Computed values

We ran r2SCAN+rVV10 on r2SCAN geometries on brittle cleavage along a (01-12) sheet of Ca solutes occupying Al lattice sites in alumina (Al2O3) in R-3c, no. 167 (corundum-type structure, 2.05 Ca per nm² or 1 per 2 primitive cells of the plane, neutral cell, cut between atomic planes 1.35 Å apart, with O outermost on both sides) (remark: not checked against measurements) and found that its W_sep(with Ca) − W_sep(pure) per Ca atom for rigid cleavage is -1.26 eV, its maximum traction under rigid separation (estimated at the r2SCAN peak-traction opening) is 40.8 GPa and its relative change in maximum cleavage stress with respect to the pristine crystal, estimated at the separation where the r²SCAN traction peaks is -8.2 %.